DFT results

Formula & Symmetry & System & Functional & Surface energy [J/m2] \\
\hline
sudburyite (PdSb) & P63/mmc & (11-20) surface & DFT-PBEsol & 0.90 \\